First-principles data

Within RPBE, a 2-atom Sb cluster on Ru(0001), with a full layer of H in fcc hollows (unreacted with the surface) (remark: the same calculation in r2SCAN+rVV10 missed its lab check) is found to have a flat-lying to heaped or upright conversion energy of 1.96 eV.